Calculated properties

- ordered Sn0.25Ge0.75S1.25Se0.75, 2D form: rSCAN (remark: doubtful) E_vac − E_VBM 6.03 eV
- quartz (silicon(IV) oxide) (space group P3_221), (0001) slab, 7.4 Å film: HSE06@PBE E_vac − E_VBM 9.84 eV; vs measured: SiO2 (amorphous): ionisation energy 9.4 eV
- ZrSiO4 (space group I41/amd), (110) surface, 9.3 Å film: HSE06@PBE E_vac − E_VBM 9.07 eV
- MoSeTe (space group R3m), 2D form, 4 layers: PBE+D3(BJ) (remark: doubtful) E_vac − E_VBM 3.42 eV